Simulation summary

MnFe₂Ni₃ in #12, -2% strain applied along the [100] axis by DFT (PBEsol) → magnetic moment 1.25 Bohr magnetons per atom
KLaCrO₄ in #65, in the ferromagnetic phase by HSEsol → magnetic moment 0.29 Bohr magnetons per atom
Ti₂CuAl in #123 by DFT (r2SCAN) → magnetic moment 0.44 Bohr magnetons per atom
TbNi4Si in Cmmm, +0.5% biaxial strain in the (001) plane by DFT (PBE) → magnetic moment 1.02 Bohr magnetons per atom
Fe₃SeTe₂ in #99, +3% strain applied along the [100] axis by PBE+D3(BJ) → magnetic moment 0.98 Bohr magnetons per atom
Co₂OS in #166, in the ferromagnetic phase by DFT (LDA) → magnetic moment 0.59 Bohr magnetons per atom
Ti₂Si₃C₃Sn₂ in #160 by LAK → magnetic moment 0.08 Bohr magnetons per atom
Fe₃GeS₄O in #187 by DFT (PBE) → magnetic moment 1.24 Bohr magnetons per atom